Simulation summary

Task: estimate the GGA-PBEsol result for NiSi (nickel monosilicide) (No. 194).
Answer: density of states within about 0.2 eV of the Fermi level 0.420 states/eV per atom and mean Fermi velocity 7.366 10⁵ m/s